Calculated properties

r2SCAN meta-GGA run on GaAs in No. 216, antimony on the arsenic sublattice at the As-core 90° Shockley partial dislocation, Burgers vector 1/6⟨112⟩, line along ⟨110⟩, glide plane (111), core structure: glide set, with the double-period reconstruction, one defect per 16.0 Å of line finished: distance from Sb to its nearest atom (at the core, charge 0) = 2.58 Å, Löwdin charge of Sb (at the core, charge 0) = 0.34 e, distance of its best site from the core's centre (charge 0) = 0.7 Å, excess Voronoi volume of its best site in the clean core (charge 0) = 2.9 %